First-principles data

formula, symmetry, system, method, formation energy from the elements [eV atom⁻¹], expt.
trigonal I6K5NaO18, P3, -, r²SCAN, -1.01, -
trigonal MgBr2 (magnesium bromide), P-3m1, -, r²SCAN+rVV10, -1.71, "formation enthalpy -524.3 kJ/mol (hexagonal, 298 K)"
orthorhombic BaCdPt, Pnma, -, r²SCAN, -0.71, -
trigonal O9Pb4Ta2, P3, -, r²SCAN, -2.08, -
r-boron monosulfide, -, -, r²SCAN, -0.47, -
Cs2WO4, Pnma, -, r²SCAN, -2.38, -
trigonal BiCuMnO6, P312, -, r²SCAN, -1.14, -
SrAgAs, P63/mmc, -, r²SCAN+rVV10, -0.92, -
WSiO5, P4/n, -, r²SCAN+rVV10, -2.63, -
tetragonal Gd3InPt2Y2, I-42m, -, r²SCAN, -0.88, -
cubic PdY2Zn, Fm-3m, -, GGA-PBEsol, -0.60, -
orthorhombic CrRhSb, Pnma, -, r²SCAN, -0.25, -
monoclinic HInO5S, Cc, -, r²SCAN, -1.55, -
LiCaH3, P4/mbm, -, r²SCAN, -0.56, -
rhombohedral Si2V3W3, R32, -, r²SCAN, -0.40, -
orthorhombic Cu4RhZn, Cmmm, -, GGA-PBE, -0.10, -
tetragonal PbIF (lead fluoroiodide), P4/nmm, -, r²SCAN+rVV10, -1.69, -
tetragonal CsGe4Ni4Th, P4/mmm, -, r²SCAN+rVV10, -0.38, -
tetragonal Ge4Mo3Si2, I4/mmm, -, r²SCAN, -0.21, -
ZrCu4Ga2Al6, Immm, -, GGA-PBE, -0.22, -
hexagonal Pt3Rb2Tl5, P6/mmm, -, r²SCAN, -0.21, -
orthorhombic Li2S3Si, Cmc2_1, -, r²SCAN, -1.21, -
hexagonal LaPPt, P-6m2, -, r²SCAN, -1.55, -
cubic PdReZr2, Fm-3m, -, r²SCAN+rVV10, -0.47, -
triclinic CGa7Ni7, P-1, spin polarisation off, r²SCAN, -0.15, -
trigonal Gd2I2Sn, P-3m1, -, r²SCAN+rVV10, -1.28, -
SmRu2Be2, I4/mmm, -, r²SCAN, -0.15, -
cubic IrPS, P2_13, -, r²SCAN, -0.87, -
tetragonal Mo2SbTa7, P4/nmm, -, r²SCAN+rVV10, -0.09, -
LaNdAl6, P-6m2, -, r²SCAN, -0.48, -
monoclinic NaVO3·H2O, P2_1, -, r²SCAN, -1.93, -
Zr2SiAs3, Pmc21, -, r²SCAN, -0.91, -